[r2SCAN+rVV10] bare (111)-oriented copper surface, F atom (bonded to 3 Cu of the surface) of reacted FNO (split into F (on Cu) and NO (on Cu)), coverage 1.14 × 10¹⁴ cm⁻² (remark: other products may be lower): minimum F–Cu bond distance to the substrate = 2.05 Å, largest F(adsorbate)–Cu(surface) bond distance = 2.06 Å, z − z(top heavy atom of the adsorbate-free surface) = 1.4 Å